| Compound | Space group | Functional | Fraction of the CBM spin texture along a single axis (r2SCAN) [%] | r2SCAN spin splitting at the conduction band minimum [meV] | VBM spin splitting (r2SCAN) [meV] | r²SCAN valence-band split-off gap Δ_so [eV] | CBM Rashba splitting parameter calculated with r²SCAN [eV Å] |
|---|---|---|---|---|---|---|---|
| CuInSnTe4 | I-4 | r²SCAN with spin-orbit coupling | 50 | 2 | 5 | 0.615 | 0.10 |